Q: What does DFT (PBEsol) give for KSbS2 (P21/c)?
A: The volume per atom is 29.1 A^3/atom.

Q: What does DFT (PBEsol) give for TiTa2N3 (P-62m)?
A: The modulus of rigidity (G) is 218 GPa and the modulus of elasticity in tension is 534 GPa.

Q: What does DFT (r2SCAN) give for triclinic RbKPdTeO5 (P-1)?
A: The surface energy weighted by Wulff facet area fractions is 0.43 J/m^2, the Wulff area ratio A_{hkl}/A_total for the dominant form is 33 %, the degree of flatness of the equilibrium particle shape is 1.16, the particle elongation (Gibbs–Wulff construction) is 2.29, the Wulff crystal sphericity is 0.80 and the 5 nm particle formation energy is -1.265 eV/atom.

Q: What does DFT (r2SCAN) give for trigonal Hf11Sn2N10 (P-3m1)?
A: The density is 12.90 g/cm^3, the energy relative to competing phases is 35 meV atom⁻¹, the E_coh is 7.07 eV/atom and the DOS at EF is 0.21 per eV per atom.

Task: estimate the DFT (r2SCAN) result for the (221) surface of Cu6AgAu5 (C2/m).
Answer: work function φ 4.88 eV

Task: estimate the DFT (r2SCAN) result for Zn30SiTe29 (P1).
Answer: energy relative to competing phases 40 meV atom⁻¹ and DOS at EF 0.11 per eV per atom

Q: What does DFT (r2SCAN) give for monoclinic CsLi2TaSi4O12 (C2)?
A: The surface energy weighted by Wulff facet area fractions is 0.57 J/m^2 and the Wulff area ratio A_{hkl}/A_total for the dominant form is 64 %.

Task: estimate the DFT (r2SCAN) result for rhombohedral MgSO3 (R-3).
Answer: heat of formation -2.02 eV/atom
Experimentally, MgSO3 (phase not stated) has a formation enthalpy of -1013 kJ/mol, or -2.1 eV/atom (298 K).

Task: estimate the DFT (r2SCAN) result for ErCuO2 (R-3m).
Answer: bulk modulus B 137 GPa

Q: What does DFT (r2SCAN) give for Mo20FeSi42 (P2)?
A: The volume per atom is 13.3 A^3/atom.

Task: estimate the DFT (r2SCAN) result for monoclinic Mn6Fe12Si18H (Pm) (spin-restricted).
Answer: volume per atom 10.1 A^3/atom

Q: What does DFT (r2SCAN) give for orthorhombic Sr2Mn2O4Se (Pnma)?
A: The volume per atom is 17.0 A^3/atom.